First-principles data

Crystal & Case & Theory & Remark & V_rel (q = 0) [Å³] & Biaxial strain coefficient of the formation energy, (001) plane, tensile strain positive, charge state q = 0 [meV/%] & Strain coefficient of the formation energy for uniaxial stress along [100], tension positive, charge state q = 0 [meV/%] \\
\hline
tetragonal rutile stannic oxide & complex of substitutional nitrogen on the oxygen site and substitutional antimony on the tin site (NO–SbSn), lowest formation energy configuration for each q & DD-r2SCAN & not checked against measurements & -0.5 & 5 & 1 \\